{"compound": "aqueous cleavage of the Ti-N bond of Ti(OH)3-NHTi(OH)3 (a cluster model of the oxidised surface of a nitride of Ti) by acetic acid", "system": "explicit solvation by 3 further H2O, 1 mol dm⁻³ etchant, mechanism in which the metal first coordinates the new ligand", "method": "B3LYP-D4/C-PCM", "remark": "this method missed its lab check; the metal has fewer neighbors than in many solids, so may react far more easily than its film; the metal may hold too few waters; ωB97M-V's barriers on metals are below measured ones; forms with a further bridge, which can be much lower, were left out", "free energy difference at 25 °C between the two points that fix the ωB97M-V barrier (upper minus lower) [kJ mol⁻¹]": 6.6}
{"compound": "HF-mediated Si–Ge bond scission in the SiGe model cluster SiH2(GeH3)-GeH3 in water", "system": "6 additional explicit water molecules, 1 M etchant, associative mechanism", "method": "B3LYP-D4/C-PCM", "remark": "this method missed its lab check; rough, as its top isn't a saddle; ωB97M-V's barriers for Ge and SiGe are far above those from measured etch rates", "free energy difference at 25 °C between the two points that fix the ωB97M-V barrier (upper minus lower) [kJ mol⁻¹]": 110.8}
{"compound": "the aqueous cleavage of the Si-N bond of Si(CH2SiH3)(OH)2-NHSiH3 (a cluster model of SiCN) by water (helped by NH3)", "system": "3 further explicit waters, etchant at 1 mol/L, associative path", "method": "B3LYP-D4/C-PCM", "remark": "this method missed its lab check; ωB97M-V's Si-N barriers are far below those from measured etch rates", "free energy difference at 25 °C between the two points that fix the ωB97M-V barrier (upper minus lower) [kJ mol⁻¹]": 83.1}
{"compound": "oxidation in water of the germanium–hydrogen bond of GeH(GeH3)2-H, a cluster representing germanium, by Br2", "system": "+3 explicit H2O, 1 M etchant, 1-step oxidation", "method": "B3LYP-D4/C-PCM", "remark": "this method missed its lab check; rough, as its top isn't a saddle; ωB97M-V's barriers for Ge and SiGe are far above those from measured etch rates", "free energy difference at 25 °C between the two points that fix the ωB97M-V barrier (upper minus lower) [kJ mol⁻¹]": 40.8}
{"compound": "Si-N bond breaking by H2F3⁻ (aqueous, SiO_xN_y cluster model Si(OSiH3)(NH2)2-NHSiH3)", "system": "3 additional explicit water molecules, 1 M etchant, associative mechanism", "method": "B3LYP-D4/C-PCM", "remark": "this method missed its lab check; probably overstates the barrier, as another protonated group would leave first; ωB97M-V's Si-N barriers are far below those from measured etch rates", "free energy difference at 25 °C between the two points that fix the ωB97M-V barrier (upper minus lower) [kJ mol⁻¹]": 52.1}
{"compound": "HF-mediated Cd–Te bond scission in the CdTe model cluster Cd(OH)(H2O)2-TeH in water", "system": "explicit solvation by 3 further H2O, 1 mol dm⁻³ etchant, mechanism in which the metal first coordinates the new ligand", "method": "B3LYP-D4/C-PCM", "remark": "this method missed its lab check; the metal has fewer neighbors than in many solids, so may react far more easily than its film; the metal may hold too few waters; ωB97M-V's barriers on metals are below measured ones", "free energy difference at 25 °C between the two points that fix the ωB97M-V barrier (upper minus lower) [kJ mol⁻¹]": 77.3}